Task: estimate the DFT-r2SCAN result for Y<sub>4</sub>RuGa<sub>12</sub> [Im-3m, no. 229].
Answer: formation energy per atom -0.6 eV atom⁻¹

Q: What does DFT-r2SCAN give for Ca<sub>2</sub>AuGe [P2<sub>1</sub>/m, no. 11]?
A: The formation energy per atom is -0.8 eV atom⁻¹.

Task: estimate the r2SCAN+rVV10 result for LaCuTeSe [P2<sub>1</sub>/c, no. 14].
Answer: formation energy per atom -1.4 eV atom⁻¹

Task: estimate the DFT-r2SCAN result for La<sub>2</sub>NiCu<sub>3</sub>Sn<sub>4</sub> [P-4m2, no. 115].
Answer: formation energy per atom -0.5 eV atom⁻¹

Q: What does DFT-r2SCAN give for Mg<sub>4</sub>PdZn<sub>3</sub> [P4/mmm, no. 123]?
A: The formation energy per atom is -0.3 eV atom⁻¹.

Task: estimate the DFT-r2SCAN result for SrPt<sub>2</sub>S<sub>4</sub> [P2<sub>1</sub>/m, no. 11].
Answer: formation energy per atom -1.0 eV atom⁻¹

Q: What does DFT-r2SCAN give for Zr<sub>3</sub>NbN<sub>3</sub> [Cmcm, no. 63]?
A: The formation energy per atom is -1.6 eV atom⁻¹.

Q: What does DFT-r2SCAN give for Y<sub>2</sub>IrAg [Fm-3m, no. 225]?
A: The formation energy per atom is -0.6 eV atom⁻¹.